Calculated properties

We ran PBEsol on Sn-doped Ag (dilute limit, +0.6 GPa, 500 °C) (remark: positive pressure is hydrostatic tension) and found that its solute–vacancy binding energy is 0.181 eV, its exchange barrier Eex is 0.483 eV and its solute relaxation volume is 4.71 Å³.

When Sn impurity in Cu at 425 °C is calculated with PBEsol, the solute–vacancy binding energy is 0.367 eV and the exchange barrier Eex is 0.414 eV.

When Sb-doped Ir (dilute limit, +0.9 GPa, 800 °C) is calculated with PBEsol (remark: positive pressure is hydrostatic tension), the solute–vacancy binding energy is 0.683 eV, the solute relaxation volume is 5.04 Å³ and the attempt frequency is 2.22 THz.

When In-doped Rh (dilute limit, +0.5 GPa, 350 °C) is calculated with LDA (remark: positive pressure is hydrostatic tension), the solute–vacancy binding energy is 0.252 eV, the exchange barrier Eex is 0.832 eV, the solute relaxation volume is 4.91 Å³ and the log₁₀ solute diffusivity (cm²/s) is -30.51.